Calculated properties

| crystal | system | theory | remark | result |
|---|---|---|---|---|
| bare, unpassivated (110) NiAl | C atom (bonded to 3 H and N) of intact adsorbed HNEtMe, surface coverage 1.08 nm⁻² | r2SCAN ΔSCF on r2SCAN+rVV10 geometries | not checked against measurements | initial-state part of the C 1s shift (relative to C bonded to 3 H and N in gaseous HNEtMe, after adding the adsorbate-free surface's work function) 1.71 eV |
| a-Al$_2$O$_3$ (7.2 OH/nm²) | C atom (in C2F3O2; bonded to 2 O and C) of reacted CF3COOH (split into C2F3O2 (on Al) and H (on O)), surface coverage 0.90 nm⁻² | r2SCAN ΔSCF on r2SCAN+rVV10 geometries | not checked against measurements; one small patch, and a learned potential made the glass; the surface is metastable, as it has a lower form; other products may be lower | C 1s chemical shift in the initial-state approximation, referenced to carbon bonded to 2 O and one C in the free CF$_3$COOH molecule -0.39 eV |
| 4H-silicon carbide | C–H complex ($\mathrm{C_{Si}}$–$\mathrm{H_{i}}$), 4H polytype, charge +1, on the Si site with 4 C at 1.88 to 1.89 Å, atom: C with 1 H at 1.09 Å and 3 Si at 1.85 to 1.86 Å, 1.1 Å from the defect | r2SCAN ΔSCF | such values missed their lab check | initial-state component of the carbon 1s XPS chemical shift, referenced to the same crystallographic site in the defect-free host 0.06 eV; ΔE$_B$(C 1s) due to final-state effects (vs. the same site in the pristine host) 0.09 eV |
| α-cristobalite SiO$_2$(101) with 4.9 Q³ silanols/nm² | C atom (in C10H12HfLaO3; bonded to H, 2 C and La; one of 10 alike) of the adsorbed product of the step Hf-O-H* + LaCp3 → Hf-O-La(C5H5)2* + CpH (earlier: HfCl4 binds at O-H and loses Cl as HCl, then H2O replaces the grafted group's Cl with OH, releasing HCl (three times)), surface coverage 0.61 nm⁻² | r2SCAN ΔSCF on r2SCAN+rVV10 geometries | not checked against measurements; the product may have lower forms | initial-state part of the C 1s shift (relative to C bonded to H, 2 C and La in gaseous LaCp3) 0.64 eV |
| uncovered (0001) face of cobalt | C atom (in C8H10O2Ru; bonded to 3 C and Ru; one of 2 alike) of the adsorbed product of the step Ru(dmbd)(CO)3 → Ru(dmbd)(CO)2* + CO* (dmbd = 2,3-dimethylbutadiene), surface coverage 1.19 nm⁻² | r2SCAN ΔSCF on r2SCAN+rVV10 geometries | not checked against measurements; the product may have lower forms | initial-state part of the C 1s shift (relative to C bonded to 3 C and Ru in gaseous Ru(dmbd)(CO)3, after adding the adsorbate-free surface's work function) 0.56 eV |
| H/Ru(0001) (1 ML, fcc hollow) | C atom (bonded to H, C and N; one of 2 alike) of intact adsorbed 1,3-dimethylimidazol-2-ylidene, surface coverage 0.99 nm⁻² | r2SCAN ΔSCF on r2SCAN+rVV10 geometries | not checked against measurements; at best metastable, as a reacted form is lower | initial-state part of the C 1s shift (relative to C bonded to H, C and N in gaseous IMe, after adding the adsorbate-free surface's work function) 1.86 eV |
| monoclinic zirconia | C–Ge complex ($\mathrm{C_{O}}$–$\mathrm{Ge_{Zr}}$), charge -2, on the O site with 4 Zr at 2.15 to 2.27 Å, atom: C with 1 Ge at 1.90 Å and 3 Zr at 2.24 to 2.31 Å, part of the defect | r2SCAN ΔSCF | such values missed their lab check | initial-state component of the C 1s XPS chemical shift, referenced to the carbon interstitial in the +4 charge state -9.40 eV |
| uncovered (110) face of tungsten | C atom (in C3H7Si; bonded to 3 H and C) of reacted Si(nPr)Cl3 (split into C3H7Si (on W) and 3 × Cl (on W)), surface coverage 0.88 nm⁻² | r2SCAN ΔSCF on r2SCAN+rVV10 geometries | not checked against measurements; other products may be lower | initial-state part of the C 1s shift (relative to C bonded to 3 H and C in gaseous Si(nPr)Cl3, after adding the adsorbate-free surface's work function) 0.32 eV |